Calculated properties

formula  symmetry  system  theory  remark  result
Ag5ZnSb  P4/mmm  Ni substituting for Zn, 1 in 4  r2SCAN+rVV10  -  substitution energy 1.01 eV
hexagonal Ti4AuInC2  #187  (11-20) face, 4.6 Å thick  DFT-PBEsol  -  surface energy 2.30 J/m²
tetragonal NiTaO4  #109  (110) face, 11.6 Å thick  LDA+U  doubtful: it includes the strain energy of another functional's geometry  surface energy 1.22 J/m²
Sr6CSeCl6  P4/mmm  neutral Cl vacancy (site 1 of 3), 28-atom cell  DFT-PBEsol  -  net spin moment of the cell 1.073 μB; largest spin moment on one atom 0.030 μB
Ag4Cu  C2/c  -  DFT-r2SCAN  -  lattice constant a 4.932 Å; lattice constant b 14.16 Å; lattice constant c 4.919 Å; density 10.15 g/cm³; mean distance to the nearest neighbour 2.746 Å; β of the conventional cell 109.5 °
orthorhombic FePd5  #65  (010) face, 5.7 Å thick  DFT-HSE06  doubtful  work function 4.86 eV
trigonal HfTiGe  #157  Ta substituting for Hf, 1 out of 9  MS-PBEl  -  density of states within about 0.4 eV of the Fermi level 0.542 states/eV per atom
double perovskite Sc2MnNiO6  -  (010) face, 8.0 Å thick  HISS  not the ground state  computed band gap 3.11 eV
monoclinic LaIrO4  #14  (001) face, 7.4 Å thick  r2SCAN+rVV10  -  computed band gap 0.00 eV
monoclinic In3GaAl2As2P4  #8  -  PET-OMAD-S (machine-learned potential)  -  longitudinal speed of sound in a polycrystal 5.062 km/s; transverse speed of sound in a polycrystal 2.745 km/s; elastic Debye temperature 318.0 K
tetragonal Ta5W4Pt  #123  (101) face, 12.7 Å thick  DFT-r2SCAN  -  mean distance to the nearest neighbour 2.702 Å; distance between the film's outermost nuclei 11.78 Å; shortest distance between two atoms 2.615 Å
monoclinic Cs2NiP2S6  #14  -  DFT-r2SCAN  -  computed widest gap near the Fermi level 1.477 eV; computed gap between filled and empty levels 1.477 eV